Calculated properties

| formula | space group | case | functional | length of the most stretched Mo–Mo bond at 0% tensile strain [Å] | length of the most stretched Mo–Mo bond at 1.2% tensile strain [Å] | length of the most stretched Mo–Mo bond at 3% tensile strain [Å] | length of the most stretched Mo–Mo bond at 6% tensile strain [Å] | length of the most stretched Mo–Mo bond at 9% tensile strain [Å] | length of the most stretched Mo–Mo bond at 12% tensile strain [Å] |
|---|---|---|---|---|---|---|---|---|---|
| cubic Mo | Im-3m | strained along the (111) plane normal, no lateral cell relaxation | r2SCAN | 2.729 | 2.762 | 2.811 | 2.893 | 2.975 | 3.057 |